HSE06 run on gallium(III) arsenide [P42/mnm] finished: theoretical Eg = 1.4 eV; vs observed: GaAs (cubic, F-43m): band gap = 1.4 eV (298 K)
HSE06 run on C14H26N4 [P-1] finished: theoretical Eg = 3.4 eV
HSE06 run on Pd2RhO4 [C2/m] finished: theoretical Eg = 0.0 eV
HSE06 run on YNiIO6 [P312] finished: theoretical Eg = 3.9 eV